Simulation summary

At the ωB97M-V//ωB97X-D3(BJ) level, the gas-phase dissociative ionization e⁻ + Mo(NtBu)2Br2 → Mo(NtBu)2Br⁺ + Br + 2 e⁻ (remark: not checked against measurements) shows a thermochemical threshold energy at 0 K of 10.78 eV. At the CCSD(T)//ωB97X-D3(BJ) level, the gas-phase ion-pair formation e⁻ + GaMe(vinyl) → GaMe⁺ + C2H3⁻ + e⁻ (remark: not checked against measurements) shows a thermochemical threshold energy at 0 K of 8.95 eV. According to B2GP-PLYP-D3(BJ)//ωB97X-D3(BJ), the gas-phase ion-pair formation e⁻ + Sb(OEt)3 → Sb(OEt)2⁻ + OEt⁺ (rearranged) + e⁻ (remark: not checked against measurements) has a thermochemical threshold energy at 0 K of 8.39 eV. According to PBE0-D3(BJ)//ωB97X-D3(BJ), the gas-phase dissociative electron attachment e⁻ + HfEtCl → HfCl + C2H5⁻ (remark: not checked against measurements; the spin-orbit correction may lower a closed shell slightly too much) has a thermochemical threshold energy at 0 K of 3.24 eV. At the ωB97M-V//ωB97X-D3(BJ) level, the gas-phase dissociative electron attachment e⁻ + WCl5(NHMe) → WCl5⁻ + NHMe (remark: not checked against measurements; far from the other functionals) shows a thermochemical threshold energy at 0 K of -1.54 eV. At the r2SCAN-D4//ωB97X-D3(BJ) level, dissociative electron attachment to gas-phase TiOI₂ yielding TiOI⁻ + I (remark: not checked against measurements) shows a thermochemical threshold energy at 0 K of 1.51 eV. At the CCSD(T)//ωB97X-D3(BJ) level, the gas-phase dissociative ionization e⁻ + OsOF → OsF + O⁺ + 2 e⁻ (remark: not checked against measurements; some of this molecule's thresholds have a large triples correction; includes a large, rough spin-orbit shift) shows a thermochemical threshold energy at 0 K of 19.56 eV. According to r2SCAN-D4//ωB97X-D3(BJ), dissociative ionization of gas-phase AlCl₂Br by electron impact to give AlClBr⁺ + Cl + 2e⁻ (remark: not checked against measurements) has a thermochemical threshold energy at 0 K of 12.64 eV. At the r2SCAN-D4//ωB97X-D3(BJ) level, the gas-phase dissociative ionization e⁻ + SeH(NMe2) → Se(NMe2) + H⁺ + 2 e⁻ (remark: not checked against measurements) shows a thermochemical threshold energy at 0 K of 16.22 eV. According to r2SCAN-D4//ωB97X-D3(BJ), the gas-phase dissociative ionization e⁻ + GeF4(thf) → GeF4⁺ + THF + 2 e⁻ (thf: tetrahydrofuran) (remark: not checked against measurements) has a thermochemical threshold energy at 0 K of 14.95 eV. At the ωB97M-V//ωB97X-D3(BJ) level, the gas-phase dissociative electron attachment e⁻ + SnCl3(NEtMe) → SnCl2(NEtMe)⁻ + Cl (remark: not checked against measurements) shows a thermochemical threshold energy at 0 K of 0.22 eV. According to ωB97M-V//ωB97X-D3(BJ), the ionizing collision of an electron with a free CClI₂ molecule producing CClI + I⁺ + 2e (remark: not checked against measurements) has a thermochemical threshold energy at 0 K of 12.03 eV. At the CCSD(T)//ωB97X-D3(BJ) level, the gas-phase dissociative electron attachment e⁻ + Zn(SiH3) → Zn + SiH3⁻ (remark: not checked against measurements) shows a thermochemical threshold energy at 0 K of -0.81 eV. At the CCSD(T)//ωB97X-D3(BJ) level, the gas-phase dissociative ionization e⁻ + GeHBr → GeH + Br⁺ + 2 e⁻ (remark: not checked against measurements) shows a thermochemical threshold energy at 0 K of 15.07 eV. At the r2SCAN-D4//ωB97X-D3(BJ) level, dissociative ionization of gas-phase SiCl(NCO) by electron impact to give Si(NCO)⁺ + Cl + 2e⁻ (remark: not checked against measurements) shows a thermochemical threshold energy at 0 K of 11.51 eV. According to ωB97M-V//ωB97X-D3(BJ), the gas-phase ion-pair formation e⁻ + Si(NHtBu)2 → Si(NHtBu)⁻ + NHtBu⁺ (rearranged) + e⁻ (remark: not checked against measurements; a ground state's spin is unsure) has a thermochemical threshold energy at 0 K of 8.96 eV.